Calculated properties

Calculations on KScW$_{2}$O$_{8}$ (space group #15) with DFT (r2SCAN) yield an average volume per atom of 12 Å3/atom. Calculations on ZnIn8Bi2 (space group Immm) with DFT (r2SCAN) yield an average volume per atom of 27 Å3/atom.